DFT results

When HfZrZn6 (P-6m2) is calculated with r²SCAN, the calculated Eg is 0.00 eV.
We ran HSE on MnSiTe₃ (R-3) and found that its calculated Eg is 0.00 eV.
When CrMn₂NpO₈ (Cmm2) is calculated with HSE, the calculated Eg is 1.94 eV.
We ran r²SCAN+rVV10 on C₅H₅NO₃S (P2₁/c) and found that its calculated Eg is 3.11 eV.
We ran HSE on MnNb₃O₆ (C2/m) and found that its calculated Eg is 0.38 eV.
We ran HSE on AgF₆GaK (C2) and found that its calculated Eg is 2.71 eV.
When Yb2AlSbO6 (I4/m) is calculated with HSE, the calculated Eg is 0.56 eV.
We ran HSE on C18H18N4NiO6 (P-1) and found that its calculated Eg is 3.42 eV.
We ran HSE on C₁₂H₁₇NO₂S₄ (P-1) and found that its calculated Eg is 4.50 eV.
When CsGeKS₂Se (C2/m) is calculated with HSE, the calculated Eg is 2.94 eV.
When AlCa₂F₉Pb (P-1) is calculated with HSE, the calculated Eg is 7.43 eV.
We ran r²SCAN on Al₄Au₂Ca₃ (C2/m) and found that its calculated Eg is 0.00 eV.
When GaKRb₂Sb₂ (Ibam) is calculated with r²SCAN+rVV10, the calculated Eg is 1.03 eV.
We ran HSE on MgO₁₂Pu₃Rb₂ (R-3m) and found that its calculated Eg is 2.67 eV.
We ran HSE on Br₆InRbU (P-31c) and found that its calculated Eg is 2.52 eV.
We ran HSE on Te₄V₃ (P6₃/m) and found that its calculated Eg is 0.00 eV.
When C₁₀H₉NO₅S (P-1) is calculated with r²SCAN+rVV10, the calculated Eg is 3.78 eV.
When IrNi₂ (Cmcm) is calculated with r²SCAN, the calculated Eg is 0.00 eV.
We ran r²SCAN on MnPt₃Si₄Zr₂ (P-4m2) and found that its calculated Eg is 0.00 eV.
When FeO₇RuY₂ (Imma) is calculated with r²SCAN+U, the calculated Eg is 0.00 eV.
When Au₃GaSi (Cmcm) is calculated with HSE, the calculated Eg is 0.00 eV.
When CoF₆FeRb (P-1) is calculated with HSE, the calculated Eg is 2.65 eV.
When Br₈CrNa₃Rb₃ (C2/m) is calculated with HSE, the calculated Eg is 2.98 eV.
We ran HSE on MoRu3 (Pmm2) and found that its calculated Eg is 0.00 eV.